Computed values

the Boltzmann equation for a metal (on r²SCAN's electron-phonon coupling, with PBEsol's spin-orbit correction) predicts that In3Te2Se2 (C2/m) has an electron mean free path λ at room temperature (r2SCAN, with any SOC correction) of 4.6 nm, a resistivity due to electron-phonon scattering at room temperature of 79.09 micro-ohm cm, a line resistivity at 8 nm linewidth and 300 K (square cross-section, r2SCAN with any spin-orbit coupling correction) of 90.4 micro-ohm cm, a Drude relaxation time at room temperature (r2SCAN, with any spin-orbit correction) of 5.6 fs, a maximum-to-minimum directional resistivity ratio from r2SCAN with any spin-orbit coupling correction of 2.02 and a phonon-limited resistivity at room temperature along the most conductive direction (r2SCAN, with any spin-orbit correction) of 65.70 micro-ohm cm.

the Boltzmann equation for a metal (on r²SCAN's electron-phonon coupling, with PBEsol's spin-orbit correction) predicts that SnAuNa (Pnma, No. 62) has an electron mean free path λ at room temperature (r2SCAN, with any SOC correction) of 10.4 nm, a r2SCAN electron-phonon resistivity at room temperature, SOC-corrected where applicable of 26.38 micro-ohm cm, a line resistivity at 8 nm linewidth and 300 K (square cross-section, r2SCAN with any spin-orbit coupling correction) of 37.7 micro-ohm cm, a Drude transport lifetime τ_tr at room temperature of 12.7 fs, a maximum-to-minimum directional resistivity ratio from r2SCAN with any spin-orbit coupling correction of 2.27 and a phonon-limited resistivity at room temperature along the most conductive direction (r2SCAN, with any spin-orbit correction) of 19.37 micro-ohm cm.